Computed values

When the homogeneous gas-phase protolytic reaction between WBr5 and CH3SH producing W(CH3S)Br4 and HBr is calculated with ωB97X-D3(BJ), the length of the reacting W–Br bond in the first reactant is 2.39 Å, the W-Br Mayer BO (reacting bond, reactant 1) is 1.20, the Hirshfeld stockholder charge of the first reactant's tungsten atom is 0.39 e, the separation between the H and S atoms of the second reactant's reacting bond is 1.34 Å and the second-reactant Mayer bond order for the H–S bond that undergoes reaction is 0.98.

We ran ωB97X-D3(BJ) on the gas-phase adduct of W(CH<sub>3</sub>O)<sub>2</sub>Br<sub>3</sub> with CH<sub>3</sub>OH preceding protonolysis to W(CH<sub>3</sub>O)<sub>3</sub>Br<sub>2</sub> and HBr (S = 1/2) and found that its r(W–Br) of the scissile bond is 2.57 Å, its Mayer bond order of the W–Br bond broken in the reaction is 0.78, its r(H–O) of the scissile bond is 0.97 Å, its Mayer bond order of the H–O bond broken in the reaction is 0.91, its W–O separation for the bond created by the reaction is 2.20 Å and its Mayer bond order (MBO) of the W–O bond created during the reaction is 0.40.

When the gas-phase TS for protolytic formation of W(OH)2Br3 from W(OH)Br4 and H2O with release of HBr (reaction path with spin multiplicity 2) is calculated with ωB97X-D3(BJ), the W···Br separation in the bond undergoing cleavage is 2.84 Å, the Mayer bond order (MBO) of the W–Br bond being broken is 0.44, the H···O separation in the bond undergoing cleavage is 1.46 Å, the Mayer bond order (MBO) of the H–O bond being broken is 0.21, the W-O distance (forming bond) is 1.98 Å and the MBO of the forming W–O bond is 0.90.